Computed values

monoclinic GeSi5N8 (Pm, No. 6), point defect Bi_Si (site 2 of 5), substitution level 1/10 / DFT-PBEsol (remark: doubtful) / total spin magnetic moment of the cell: 0.499 μB / largest local spin magnetic moment μ_spin: 0.092 μB
Al4P3As (Amm2), Sn substituting for P (site 2 of 2), 1 in 18 / r2SCAN+rVV10 / total spin magnetic moment of the cell: 1 μB / largest local spin magnetic moment μ_spin: 0.118 μB